Computed values

| Crystal | Theory | Remark | Result |
|---|---|---|---|
| Fm-3m Co(100) on Cmcm CaSO4(010) | r2SCAN+rVV10 | - | shortest nearest-neighbour distance across the interface 2.17 Å; interface dipole Δ 0.84 eV |
| I4/m Ti4O5(001) on P-4m2 InGaSb2(100) [zincblende (110)] | r2SCAN+rVV10 | this method failed a lab check: work of separation | interface separation energy 0.95 J/m² |